Task: estimate the r2SCAN+rVV10 result for ordered Rb$_{2.5}$Na$_{0.5}$As (space group P6$_{3}$/mmc) (remark: has imaginary modes).
Answer: maximum imaginary frequency in the phonon spectrum (given as negative) -15 cm^-1

Task: estimate the r²SCAN result for Ba1 O8 Rh1 V2 (space group P$\bar{3}$) (remark: has imaginary modes).
Answer: maximum imaginary frequency in the phonon spectrum (given as negative) -49 cm^-1

Task: estimate the r²SCAN result for Ba8 Bi4 O17 (space group I4mm) (remark: has imaginary modes).
Answer: maximum imaginary frequency in the phonon spectrum (given as negative) -95 cm^-1 and phonon cutoff frequency 676 cm^-1

Task: estimate the r2SCAN+rVV10 result for Bi2 Ge2 S5 (space group P$\bar{3}$m1) (remark: has imaginary modes).
Answer: maximum imaginary frequency in the phonon spectrum (given as negative) -99 cm^-1 and phonon cutoff frequency 281 cm^-1

Task: estimate the r²SCAN result for molybdenum(VI) oxide (space group Cmcm) (remark: has imaginary modes).
Answer: maximum imaginary frequency in the phonon spectrum (given as negative) -64 cm^-1, phonon cutoff frequency 1044 cm^-1 and highest Γ-point LO phonon wavenumber 996 cm^-1

Task: estimate the r2SCAN+U result for Ba1 Ca1 F6 V1 (space group P$\bar{3}$1c) (remark: has imaginary modes).
Answer: maximum imaginary frequency in the phonon spectrum (given as negative) -21 cm^-1 and phonon cutoff frequency 482 cm^-1

Q: What does r²SCAN give for Ba1 La1 Nb1 O6 Sr1 (space group P222) (remark: has imaginary modes)?
A: The maximum imaginary frequency in the phonon spectrum (given as negative) is -87 cm^-1 and the phonon cutoff frequency is 765 cm^-1.

Q: What does r²SCAN give for Bi4 O19 Ru6 (space group P1) (remark: has imaginary modes)?
A: The maximum imaginary frequency in the phonon spectrum (given as negative) is -11 cm^-1.

Task: estimate the r²SCAN result for tricalcium tungstate (space group C2/m) (remark: has imaginary modes).
Answer: maximum imaginary frequency in the phonon spectrum (given as negative) -125 cm^-1 and phonon cutoff frequency 830 cm^-1

Task: estimate the r²SCAN result for Ag4InF7 (space group P-1) (remark: has imaginary modes).
Answer: maximum imaginary frequency in the phonon spectrum (given as negative) -29 cm^-1, phonon cutoff frequency 585 cm^-1 and highest Γ-point LO phonon wavenumber 581 cm^-1

Q: What does r²SCAN give for C6 Co1 Cs2 Li1 N6 (space group Fm$\bar{3}$m) (remark: has imaginary modes)?
A: The maximum imaginary frequency in the phonon spectrum (given as negative) is -28 cm^-1 and the phonon cutoff frequency is 2224 cm^-1.

Task: estimate the r²SCAN result for F11 Na1 Pd1 Zr2 (space group C2/m) (remark: has imaginary modes).
Answer: maximum imaginary frequency in the phonon spectrum (given as negative) -46 cm^-1, phonon cutoff frequency 663 cm^-1 and highest Γ-point LO phonon wavenumber 663 cm^-1

Task: estimate the r²SCAN result for As3 In1 Zn4 (space group R$\bar{3}$m) (remark: has imaginary modes).
Answer: maximum imaginary frequency in the phonon spectrum (given as negative) -43 cm^-1 and phonon cutoff frequency 230 cm^-1

Q: What does r²SCAN give for KSrVO4 (space group Pnma) (remark: has imaginary modes)?
A: The maximum imaginary frequency in the phonon spectrum (given as negative) is -66 cm^-1, the phonon cutoff frequency is 932 cm^-1 and the highest Γ-point LO phonon wavenumber is 932 cm^-1.

Task: estimate the r²SCAN result for vanadinite (Pb$_{5}$V$_{3}$O$_{12}$Cl) (remark: has imaginary modes).
Answer: maximum imaginary frequency in the phonon spectrum (given as negative) -31 cm^-1, phonon cutoff frequency 882 cm^-1 and highest Γ-point LO phonon wavenumber 882 cm^-1

Q: What does r2SCAN+U+rVV10 give for Cl6 K1 Mn2 Tl1 (space group C2/c) (remark: has imaginary modes)?
A: The maximum imaginary frequency in the phonon spectrum (given as negative) is -13 cm^-1, the phonon cutoff frequency is 345 cm^-1 and the highest Γ-point LO phonon wavenumber is 345 cm^-1.

Q: What does r²SCAN give for tribarium tungstate (space group C2/m) (remark: has imaginary modes)?
A: The maximum imaginary frequency in the phonon spectrum (given as negative) is -41 cm^-1 and the phonon cutoff frequency is 792 cm^-1.

Task: estimate the r²SCAN result for bismuth(III) sulfate (space group R$\bar{3}$c) (remark: has imaginary modes).
Answer: maximum imaginary frequency in the phonon spectrum (given as negative) -46 cm^-1, phonon cutoff frequency 1247 cm^-1 and highest Γ-point LO phonon wavenumber 1247 cm^-1

Task: estimate the r²SCAN result for full-Heusler Pd$_{2}$HfSn (remark: has imaginary modes).
Answer: maximum imaginary frequency in the phonon spectrum (given as negative) -24 cm^-1 and phonon cutoff frequency 168 cm^-1

Task: estimate the r2SCAN+U result for Cu4 Fe2 O15 Sr4 Y2 (space group Fmmm) (remark: has imaginary modes).
Answer: maximum imaginary frequency in the phonon spectrum (given as negative) -97 cm^-1

Task: estimate the r²SCAN result for ordered Ba$_{0.25}$Sr$_{0.75}$TiO$_{3}$ (space group P4/mmm) (remark: has imaginary modes).
Answer: maximum imaginary frequency in the phonon spectrum (given as negative) -133 cm^-1, phonon cutoff frequency 828 cm^-1 and highest Γ-point LO phonon wavenumber 779 cm^-1

Q: What does r2SCAN+U+rVV10 give for F6 Mn1 Sn2 (space group C2/c) (remark: has imaginary modes)?
A: The maximum imaginary frequency in the phonon spectrum (given as negative) is -37 cm^-1, the phonon cutoff frequency is 479 cm^-1 and the highest Γ-point LO phonon wavenumber is 478 cm^-1.

Q: What does r²SCAN give for Cu1 F1 Sr1 Te1 (space group P4/nmm) (remark: has imaginary modes)?
A: The maximum imaginary frequency in the phonon spectrum (given as negative) is -30 cm^-1, the phonon cutoff frequency is 353 cm^-1 and the highest Γ-point LO phonon wavenumber is 353 cm^-1.

Q: What does r²SCAN give for barium orthosilicate (space group Pnma) (remark: has imaginary modes)?
A: The maximum imaginary frequency in the phonon spectrum (given as negative) is -13 cm^-1, the phonon cutoff frequency is 957 cm^-1 and the highest Γ-point LO phonon wavenumber is 957 cm^-1.

Q: What does r²SCAN give for Ca3 O1 Si1 (space group Imma) (remark: has imaginary modes)?
A: The maximum imaginary frequency in the phonon spectrum (given as negative) is -15 cm^-1, the phonon cutoff frequency is 434 cm^-1 and the highest Γ-point LO phonon wavenumber is 396 cm^-1.

Q: What does r²SCAN give for PrCdTl (space group P63/mmc) (remark: has imaginary modes)?
A: The maximum imaginary frequency in the phonon spectrum (given as negative) is -76 cm^-1 and the phonon cutoff frequency is 154 cm^-1.

Task: estimate the r2SCAN+rVV10 result for UH8C14O6 (space group C2/m) (remark: has imaginary modes).
Answer: maximum imaginary frequency in the phonon spectrum (given as negative) -57 cm^-1 and phonon cutoff frequency 3216 cm^-1

Q: What does r²SCAN give for Br1 Cu1 La1 Nb2 O7 (space group P4/mmm) (remark: has imaginary modes)?
A: The maximum imaginary frequency in the phonon spectrum (given as negative) is -106 cm^-1, the phonon cutoff frequency is 1011 cm^-1 and the highest Γ-point LO phonon wavenumber is 1006 cm^-1.

Q: What does r²SCAN give for BTO (space group P$\bar{3}$m1) (remark: has imaginary modes)?
A: The maximum imaginary frequency in the phonon spectrum (given as negative) is -162 cm^-1, the phonon cutoff frequency is 767 cm^-1 and the highest Γ-point LO phonon wavenumber is 766 cm^-1.

Task: estimate the r²SCAN result for KTh2(PO4)3 (space group C2/c) (remark: has imaginary modes).
Answer: maximum imaginary frequency in the phonon spectrum (given as negative) -36 cm^-1, phonon cutoff frequency 1193 cm^-1 and highest Γ-point LO phonon wavenumber 1193 cm^-1

Q: What does r²SCAN give for barium tungstate (space group P2$_{1}$/m) (remark: has imaginary modes)?
A: The maximum imaginary frequency in the phonon spectrum (given as negative) is -63 cm^-1 and the phonon cutoff frequency is 931 cm^-1.

Q: What does r2SCAN+rVV10 give for Ag2 Ba1 C2 O6 (space group P$\bar{3}$) (remark: has imaginary modes)?
A: The maximum imaginary frequency in the phonon spectrum (given as negative) is -34 cm^-1, the phonon cutoff frequency is 1490 cm^-1 and the highest Γ-point LO phonon wavenumber is 1490 cm^-1.